Simulation summary

Calculations on a neutral missing Co atom (v_Co) in calcite-type cobalt(II) carbonate (calculated in a cell of 30 atoms) with PBEsol (remark: not the ground state) yield a mean outward NN displacement Δr around the defect of 0.175 Å and a largest displacement magnitude among host-lattice atoms of 0.268 Å.

With PBEsol, we obtain for the (11-20) surface of wurtzite AlP (space group P63mc) (5.8 Å film) a surface energy per unit area of 0.97 J m-2.

Calculations on Fe2Cu4PtNi (space group Amm2) with EAM (force field) yield a cell volume per atom of 11.7 Å³/atom.

With PBEsol, we obtain for a neutral missing In atom (v_In) (site 2 of 2) in rhombohedral Sc₂In₂GaN₅ (space group #160) (calculated in a cell of 30 atoms) (remark: doubtful: the moment doesn't fit the electron count, so bands are partly filled on this k-mesh) a total magnetic moment per cell of 1.948 Bohr magnetons and a maximum local spin moment of 0.380 Bohr magnetons.

Calculations on rhombohedral SnGeSeTe (space group #160) with PET-OMAD-S (machine-learned potential) (remark: without LO-TO splitting) yield a top zone-centre optical mode of 162 cm-1.

Calculations on rhombohedral Ag₂Al₅(112̄0) surface (space group #166) (4.3 Å thin film) with PBEsol yield an E_vac − EF of 4.27 eV.

Calculations on orthorhombic RuPt(100) surface (space group #31) (6.8 Å thin film) with r2SCAN yield an E_vac − EF of 4.91 eV.

With LDA, we obtain for tetragonal Ca₃BN₃(110) surface (space group #123) (5.1 Å thin film) an E_vac − E_VBM of 3.24 eV.